Simulation summary

B1 InSe (+2.25% equibiaxial strain in (001)) was studied in HSE, where its volume equals 26 A^3/atom.